Calculated properties

* the reaction AlI* → Al* + I* on Al/Co-terminated CoAl(110) precovered with 5.5 P per nm², 0.91 nm² cell: rev-vdW-DF2 r(Al···I) of the scissile bond in the transition structure 3.52 Å, modulus of the imaginary harmonic frequency of the transition structure on a rigid slab 34 1/cm, net adsorbate charge at the transition state from Bader analysis 1.20 e, ZPE difference between transition state and initial state -0.01 eV
* the reaction AlI3* → AlI2* + I* on Al/Cu-terminated η2-CuAl(001) (axes b < c < a): rev-vdW-DF2 r(Al···I) of the scissile bond in the transition structure 3.65 Å, modulus of the imaginary harmonic frequency of the transition structure on a rigid slab 14 1/cm, net adsorbate charge at the transition state from Bader analysis -0.97 e, ZPE difference between transition state and initial state -0.02 eV